Simulation summary

ZnHgBe2Se4 (Cm, #8), As dopant on a Se site (As_Se) (next to 3 Be and 1 Zn), 12.5% As by DFT-r2SCAN → lattice parameter a 13.26 Å, b 3.832 Å, lattice constant c 6.754 Å, avg. dopant–NN distance (4 neighbors) 2.303 Å, atomic volume change ΔΩ/Ω0 -1.103 %
GaZn3Cu(100) surface (Cmcm, #63), 4.3 Å film by DFT-r2SCAN → density of states within about 0.2 eV of the Fermi energy 0.376 states/eV per atom
ordered In0.2Ga0.8P (R3m, #160), neutral Ga-site vacancy (V_Ga) (site 2 of 4), 30-atom cell by r²SCAN0 → calculated width of the largest electronic gap close to EF 1.628 eV, calculated HOMO-LUMO energy gap ΔEHL 0.000 eV
Ti2MgC (R3m, #160), N dopant on a C site (N_C), 1 in 7 by DFT-HSE06 → density of states within about 0.4 eV of the Fermi energy 0.452 states/eV per atom